With HSE06, we obtain for Mg2CdTe3 [Cc] a calculated minimum direct band gap of 2.65 eV. Calculations on Li2CaGeO4 [I-42m, #121] with HSE06+D3 yield a calculated minimum direct band gap of 6.48 eV, a calculated energy gap including spin-orbit interaction of 6.41 eV, a density of 3.81 g/cm^3 and a decomposition energy (negative if stable) of -21 meV atom⁻¹. With HSE06, we obtain for double perovskite NaLaMgTeO6 a calculated minimum direct band gap of 4.74 eV. Calculations on BaLaCuS3 [Pnma, #62] with r2SCAN yield a calculated minimum direct band gap of 1.28 eV. With HSE06, we obtain for Ca6PbO8 [Fm-3m, #225] a calculated minimum direct band gap of 3.56 eV, a calculated energy gap including spin-orbit interaction of 3.46 eV, a density of 4.34 g/cm^3 and a decomposition energy (negative if stable) of 14 meV atom⁻¹. With r2SCAN, we obtain for Cu2In2TeS3 [C2, #5] a calculated minimum direct band gap of 0.33 eV. With r2SCAN, we obtain for HfSbH [P-6m2, #187] a calculated minimum direct band gap of 0.11 eV. With HSE06, we obtain for CaBi2O4 [C2/c] a calculated minimum direct band gap of 3.93 eV, a calculated energy gap including spin-orbit interaction of 3.76 eV, a density of 6.78 g/cm^3 and a decomposition energy (negative if stable) of -23 meV atom⁻¹. Calculations on Ba3Dy4O9 [R32, #155] with HSE06 (remark: 4f levels left out) yield a calculated minimum direct band gap of 4.71 eV. Calculations on ZrCoBi [F-43m] with HSE06 yield a calculated minimum direct band gap of 2.27 eV and a calculated energy gap including spin-orbit interaction of 1.25 eV. With HSE06, we obtain for Mg2ZnO3 [Cmc21, #36] a calculated minimum direct band gap of 4.29 eV and a density of 3.78 g/cm^3. With HSE06, we obtain for Na3OCl [Pm-3m] a calculated minimum direct band gap of 3.63 eV.